Calculated properties

Task: estimate the DFT (r2SCAN) result for Cu<sub>4</sub>Ga<sub>2</sub>LaY<sub>2</sub> (C2/m).
Answer: La-5d N(E<sub>F</sub>) per eV per La atom 1.46, La-4f N(E<sub>F</sub>) per eV per La atom 0.10, Y-4d N(E<sub>F</sub>) per eV per Y atom 1.13, Cu-3d N(E<sub>F</sub>) per eV per Cu atom 0.13, Ga-4s N(E<sub>F</sub>) per eV per Ga atom 0.027 and Ga-4p N(E<sub>F</sub>) per eV per Ga atom 0.68

Q: What does DFT (r2SCAN) give for Ir<sub>6</sub>NpU (P4/mmm)?
A: The U-6d N(E<sub>F</sub>) per eV per U atom is 0.15, the U-5f N(E<sub>F</sub>) per eV per U atom is 0.74, the Np-6d N(E<sub>F</sub>) per eV per Np atom is 0.13, the Np-5f N(E<sub>F</sub>) per eV per Np atom is 0.74 and the Ir-5d N(E<sub>F</sub>) per eV per Ir atom is 0.40.

Task: estimate the DFT (r2SCAN) result for Al<sub>2</sub>AuTi<sub>3</sub> (P4/mmm).
Answer: Ti-3d N(E<sub>F</sub>) per eV per Ti atom 0.94, Au-5d N(E<sub>F</sub>) per eV per Au atom 0.12 and Al-3p N(E<sub>F</sub>) per eV per Al atom 0.15

Task: estimate the DFT (r2SCAN) result for Ba2RhZn4 (I4/mmm).
Answer: Ba-5d N(E<sub>F</sub>) per eV per Ba atom 1.23, Rh-4d N(E<sub>F</sub>) per eV per Rh atom 0.22 and Zn-3d N(E<sub>F</sub>) per eV per Zn atom 0.007

Q: What does r2SCAN+rVV10 give for Ca<sub>2</sub>FSr (Fd-3m)?
A: The Sr-4d N(E<sub>F</sub>) per eV per Sr atom is 0.62, the Ca-3d N(E<sub>F</sub>) per eV per Ca atom is 0.29 and the F-2p N(E<sub>F</sub>) per eV per F atom is 0.013.

Q: What does DFT (r2SCAN) give for Co<sub>4</sub>Ge<sub>6</sub>Mn<sub>3</sub> (Cmm2)?
A: The Mn-3d N(E<sub>F</sub>) per eV per Mn atom is 0.38, the Co-3d N(E<sub>F</sub>) per eV per Co atom is 0.40, the Ge-4s N(E<sub>F</sub>) per eV per Ge atom is 0.013 and the Ge-4p N(E<sub>F</sub>) per eV per Ge atom is 0.11.

Task: estimate the DFT (r2SCAN) result for Ba<sub>3</sub>Sn<sub>5</sub> (Fdd2).
Answer: Ba-5d N(E<sub>F</sub>) per eV per Ba atom 0.28, Sn-5s N(E<sub>F</sub>) per eV per Sn atom 0.010 and Sn-5p N(E<sub>F</sub>) per eV per Sn atom 0.30

Q: What does DFT (r2SCAN) give for FeNbNi<sub>14</sub> (P4/mmm)?
A: The Nb-4d N(E<sub>F</sub>) per eV per Nb atom is 0.56, the Fe-3d N(E<sub>F</sub>) per eV per Fe atom is 0.41 and the Ni-3d N(E<sub>F</sub>) per eV per Ni atom is 1.16.

Task: estimate the r2SCAN+rVV10 result for KPRu (P4/nmm).
Answer: Ru-4d N(E<sub>F</sub>) per eV per Ru atom 0.48 and P-3p N(E<sub>F</sub>) per eV per P atom 0.25

Task: estimate the DFT (r2SCAN) result for PdSc<sub>8</sub>Zn<sub>2</sub> (C2/m).
Answer: Sc-3d N(E<sub>F</sub>) per eV per Sc atom 0.90, Pd-4d N(E<sub>F</sub>) per eV per Pd atom 0.37 and Zn-3d N(E<sub>F</sub>) per eV per Zn atom 0.020

Q: What does DFT (r2SCAN) give for In<sub>8</sub>RuY<sub>2</sub> (P4/mmm)?
A: The Y-4d N(E<sub>F</sub>) per eV per Y atom is 0.44, the Ru-4d N(E<sub>F</sub>) per eV per Ru atom is 0.62, the In-5s N(E<sub>F</sub>) per eV per In atom is 0.052 and the In-5p N(E<sub>F</sub>) per eV per In atom is 0.21.

Q: What does DFT (r2SCAN) give for AuGa<sub>4</sub>La<sub>2</sub>Pt<sub>3</sub> (P-4m2)?
A: The La-5d N(E<sub>F</sub>) per eV per La atom is 0.92, the La-4f N(E<sub>F</sub>) per eV per La atom is 0.096, the Pt-5d N(E<sub>F</sub>) per eV per Pt atom is 0.28, the Au-5d N(E<sub>F</sub>) per eV per Au atom is 0.13, the Ga-4s N(E<sub>F</sub>) per eV per Ga atom is 0.059 and the Ga-4p N(E<sub>F</sub>) per eV per Ga atom is 0.55.